Computed values

compound & space group & system & theory & remark & result \\
\hline
Hg3STe2 & P3m1 & +1.5% uniaxial strain along [0001], other dimensions held & DFT-LDA & - & energy relative to the unstrained cell 1.728 meV/atom; uniaxial stress, positive in tension 1.230 GPa \\
Sn₂GeTe₃ & P3̄m1 & +2% biaxial (112̄0) strain at constant perpendicular cell length & r2SCAN meta-GGA & doubtful & energy relative to the unstrained cell 8.433 meV/atom \\
MgZnBi₄O₁₂ & Pm & biaxial ε∥ = -0.8%, (001) plane & PET-OMat-S+D3(BJ) (machine-learned potential) & - & energy relative to the unstrained cell 0.991 meV/atom; mean in-plane stress, positive in tension -1.528 GPa \\
Li₂NbBiO₆ & R3 & biaxial ε∥ = +1.2%, (0001) plane & GGA-PBE & - & energy relative to the unstrained cell 2.098 meV/atom; mean in-plane stress, positive in tension 2.626 GPa \\
ZrTi3N4 & Pm-3m & -2% uniaxial strain along [001] & MACE-MPA-0 (machine-learned potential) & - & energy relative to the unstrained cell 6.328 meV/atom; uniaxial stress, positive in tension -10.12 GPa \\
GaBiO₄ & P3₁21 & biaxial ε∥ = -1.5%, (0001) plane & SevenNet-l3i5+D3(BJ) (machine-learned potential) & - & energy relative to the unstrained cell 0.650 meV/atom; mean in-plane stress, positive in tension -0.469 GPa \\
KAuO2 & Cmcm & +1% uniaxial strain along [001] & GGA-PBE & - & energy relative to the unstrained cell 0.943 meV/atom; uniaxial stress, positive in tension 1.576 GPa \\
MgZnO₂ & P3m1 & biaxial ε∥ = +2%, (0001) plane & PET-OMat-S (machine-learned potential) & - & energy relative to the unstrained cell 5.576 meV/atom; mean in-plane stress, positive in tension 3.498 GPa \\
WMoSSe₃ & Cm & biaxial ε∥ = -2.4%, (100) plane & PBE+D3(BJ) & - & energy relative to the unstrained cell 17.56 meV/atom; mean in-plane stress, positive in tension -6.346 GPa \\
SnSi5C4Ge2 & P3m1 & +3% biaxial strain in the (10-10) plane & PET-MAD-S 1.6 (machine-learned potential) & - & energy relative to the unstrained cell 21.96 meV/atom; mean in-plane stress, positive in tension 7.750 GPa \\
HfTi₃O₈ & Cmmm & uniaxially strained by +1% along [100] & PET-OMAD-S (machine-learned potential) & - & energy relative to the unstrained cell 1.263 meV/atom; uniaxial stress, positive in tension 3.706 GPa \\
Sc2Ge2Te5 & P-3m1 & +2.4% biaxial strain in the (0001) plane & rev-vdW-DF2 & - & energy relative to the unstrained cell 7.923 meV/atom; mean in-plane stress, positive in tension 1.832 GPa \\
In₂GaAl₄P₇ & Imm2 & biaxial ε∥ = -1%, (001) plane & MACE-MPA-0 (machine-learned potential) & - & energy relative to the unstrained cell 1.605 meV/atom; mean in-plane stress, positive in tension -1.157 GPa \\
NaMgVO₄ & Cmcm & uniaxial [001] strain of +2%, laterally clamped & GGA-PBEsol & - & energy relative to the unstrained cell 2.165 meV/atom; uniaxial stress, positive in tension 3.172 GPa \\
2H-indium arsenide & - & +2% biaxial (0001) strain at constant perpendicular cell length & GFN1-xTB (tight binding) & - & energy relative to the unstrained cell 7.926 meV/atom; mean in-plane stress, positive in tension 2.157 GPa \\
V6CN5 & P2/m & +2% biaxial strain in the (001) plane & PET-MAD-S 1.6 (machine-learned potential) & - & energy relative to the unstrained cell 7.659 meV/atom; mean in-plane stress, positive in tension 6.885 GPa \\
ZnTe (zinc telluride) & - & biaxial ε∥ = -1%, (110) plane & r²SCAN+D3(BJ) & - & energy relative to the unstrained cell 1.854 meV/atom; mean in-plane stress, positive in tension -1.051 GPa \\
AlGa₃P₄ & P4̄3m & biaxial ε∥ = +1.5%, (001) plane & GFN1-xTB (tight binding) & - & energy relative to the unstrained cell 3.151 meV/atom; mean in-plane stress, positive in tension 1.517 GPa \\
InGa₃Se₄ & P3m1 & uniaxially strained by -1.2% along [112̄0] & revPBE+D3(BJ) & - & energy relative to the unstrained cell 0.803 meV/atom; uniaxial stress, positive in tension -0.835 GPa \\
Ga₃AlAs₄ & Cm & uniaxial [001] strain of +4.5%, laterally clamped & GFN1-xTB (tight binding) & - & energy relative to the unstrained cell 12.49 meV/atom; uniaxial stress, positive in tension 3.756 GPa \\
Ge3Si3N8 & R-3m & +1.2% uniaxial strain along [0001] & PET-OMAD-S (machine-learned potential) & - & energy relative to the unstrained cell 2.429 meV/atom; uniaxial stress, positive in tension 7.091 GPa \\
Sr2NCl & R-3m & -4.5% biaxial strain in the (0001) plane, other dimensions held & LAK & - & energy relative to the unstrained cell 47.15 meV/atom; mean in-plane stress, positive in tension -7.519 GPa \\
HfCoNi2Si4 & Pm & +1.6% uniaxial strain along [100], other dimensions held & SevenNet-l3i5 (machine-learned potential) & - & energy relative to the unstrained cell 2.900 meV/atom; uniaxial stress, positive in tension 4.113 GPa \\
GeS & R3m & -2% uniaxial strain along [0001] & MACE-MPA-0 (machine-learned potential) & - & energy relative to the unstrained cell 0.572 meV/atom; uniaxial stress, positive in tension -0.446 GPa \\
cubic barium titanate & - & uniaxially strained by -0.5% along [110] & GGA-PBEsol & - & energy relative to the unstrained cell 0.317 meV/atom; uniaxial stress, positive in tension -1.474 GPa \\
B₆P (boron subphosphide) & R3̄m & uniaxially strained by -0.5% along [0001] & GGA-PBE & - & energy relative to the unstrained cell 0.281 meV/atom; uniaxial stress, positive in tension -1.937 GPa \\
In₂GaAlSb₄ & Cm & biaxial ε∥ = +4.5%, (001) plane & r2SCAN meta-GGA & - & energy relative to the unstrained cell 32.34 meV/atom; mean in-plane stress, positive in tension 3.421 GPa \\
In₂Ga₃Sb₅ & R3m & biaxial ε∥ = -2%, (0001) plane & SevenNet-l3i5 (machine-learned potential) & - & energy relative to the unstrained cell 5.047 meV/atom; mean in-plane stress, positive in tension -1.236 GPa \\
HfSSe & P3m1 & +1% biaxial strain in the (0001) plane & DFT-LDA & - & energy relative to the unstrained cell 2.277 meV/atom; mean in-plane stress, positive in tension 1.649 GPa \\
NaFe₂O₃ & P3̄m1 & uniaxially strained by +0.75% along [11̄00] & MACE-MPA-0 (machine-learned potential) & not the ground state & energy relative to the unstrained cell 0.266 meV/atom; uniaxial stress, positive in tension 1.003 GPa \\
SnSi5C3Ge3 & P3m1 & +1% uniaxial strain along [0001] & PET-MAD-S 1.6 (machine-learned potential) & - & energy relative to the unstrained cell 1.177 meV/atom; uniaxial stress, positive in tension 2.321 GPa \\
Sc₂In₃AlN₆ & Fmmm & sheared by +1.5% between the [010] and [001] axes & GGA-PBE & - & energy relative to the unstrained cell 1.149 meV/atom; shear stress 2.074 GPa \\